Simulation summary

According to HSEsol, LaAcSe2I2 [R-3m] has a formation energy of -2.06 eV per atom.
At the r2SCAN+U level, CuCoF6 [C2/m] shows a density of 4.04 g/cm³.
At the HSE06 level, BaPbBr4 [P21/m] shows a calculated least direct gap of 4.19 eV.
At the r²SCAN level, GdMg3Tl4 [P4/mmm] shows a largest atomic moment of 7.37 μB, a magnetisation of 0.00 T, a size of the spin polarisation at Fermi level of 0.0 % and a lead of parallel spins over the best other order of -1 meV per magnetic atom.
At the GGA-PBE level, GaCrO3 [R3c] shows a density of 5.63 g/cm³, an energy above competing phases of 44 meV/atom and a cohesive energy of 5.08 eV/atom.
According to r²SCAN, LaAg3O4 [Pm-3n] has a net magnetic moment of 0.00 μB per atom.
According to r2SCAN+U+rVV10 fit to orders, BaMnCl4 [Cmc2_1] has a magnon bandwidth by the fit to orders of 9 meV, a Curie-Weiss temperature by the fit to orders of -98 K and a magnon speed by the fit to orders of 5.8 km/s.
According to r2SCAN+rVV10, Mg4(SO2)(SO4)4 [P2_1/m] has a formation energy of -2.02 eV per atom.
According to HSE06, CsInBr3 [I4/m] has a calculated least direct gap of 1.96 eV.
According to r2SCAN+U, ordered In0.5Ga0.5F3 [R-3] has a net magnetic moment of 0.00 μB per atom.
At the r²SCAN level, Li5Hg2As3Se12 [Pc] shows a calculated least direct gap of 1.58 eV.
According to GGA-PBE, NaCuFeF6 [C2/c] has a density of 3.76 g/cm³, an energy above competing phases of 50 meV/atom and a cohesive energy of 3.89 eV/atom.